Q: What does harmonic transition-state theory on RPBE//rev-vdW-DF2 give for the dissociation of adsorbed BH3 to adsorbed BH2 and H on Ru(10-15) with 1.8 preadsorbed acetylacetonate ligands per nm² (1.69 nm² cell, acac: acetylacetonate) (remark: the barrier may be too high, as the path starts above the reactants' lowest state; any barrier to entering the layer is left out)?
A: The log10 of the probability of reaction per impinging gas molecule at 300 °C, provided the layer does not block it is 0.0.

Task: estimate the harmonic transition-state theory on RPBE//rev-vdW-DF2 result for the reaction MoH2(EtCp)2* → MoH2(cyclo[C(CH2CH2)CHCHCHCH])(EtCp)* + H* on Mo(110) precovered with 1.7 (EtCp) per nm² (in-plane cell area 1.75 nm²) (remark: may be too fast, as any rise to the separated fragments isn't counted).
Answer: log10 of the probability of reaction per impinging gas molecule at 300 °C, provided the layer does not block it -16.0

Task: estimate the harmonic transition-state theory on rev-vdW-DF2 result for the reaction Rh(acac)3* → Rh(acac)2* + acac* on Rh(111) precovered with 23.5 B per nm² (1.57 nm² cell, acac: acetylacetonate) (remark: this method missed its lab check on clean surfaces' barriers; the layer has a lower arrangement that the search missed; the surface itself rearranges; the search may have missed a lower arrangement of the layer; DFT didn't follow the whole path; may be too fast, as any rise to the separated fragments isn't counted).
Answer: common logarithm of the reaction probability per molecule striking the surface from the gas at 300 °C -2.3

Task: estimate the harmonic transition-state theory on RPBE//rev-vdW-DF2 result for the reaction H2O2* → 2 OH* on Ir(111) precovered with 1.9 (MeCp) per nm² (1.61 nm² cell) (remark: any barrier to entering the layer is left out; no saddle was found on the path).
Answer: log10 of the probability of reaction per impinging gas molecule at 300 °C, provided the layer does not block it -3.2